Calculated properties

zinc-blende aluminium arsenide (space group F-43m), Be replacing Al complexed with an interstitial H atom (Be_Al–H_i), q = 0 by DFT (r2SCAN) (remark: such values missed their lab check; one k-point can split like atoms by about 0.3 eV) -> initial-state As 3d binding-energy shift from the perfect crystal (one atom 2.4 Å from the defect's centre) 0.64 eV, initial-state As 3d binding-energy shift from the perfect crystal (mean over 3 atoms 2.5 Å from the defect's centre) -0.15 eV
CuAu-I ordered InGaAs2 (space group P-4m2), S on As's site next to Zn on Ga's site, In and Ga in alternate (001) planes (the real alloy is mostly random), charge 0 by DFT (r2SCAN) (remark: such values missed their lab check; one k-point can split like atoms by about 0.3 eV) -> initial-state As 3d binding-energy shift from the perfect crystal (mean over 2 atoms 3.1 Å from the defect's centre) -0.25 eV, initial-state As 3d binding-energy shift from the perfect crystal (one atom 3.2 Å from the defect's centre) -0.28 eV, initial-state As 3d binding-energy shift from the perfect crystal (mean over 2 atoms 4.2 Å from the defect's centre) 0.06 eV, initial-state As 3d binding-energy shift from the perfect crystal (mean over 2 atoms 4.3 Å from the defect's centre) 0.08 eV, initial-state As 3d binding-energy shift from the perfect crystal (one atom 5.2 Å from the defect's centre) 0.06 eV